Simulation summary

r2SCAN+SOC predicts that SnAg$_{2}$GeBr$_{6}$ (R3) (-4.5% strain along [0001], no Poisson relaxation) has a ΔE vs. the undeformed cell of 2.991 meV atom⁻¹ and a longitudinal stress in uniaxial tension (+) or compression (−) of -0.678 GPa.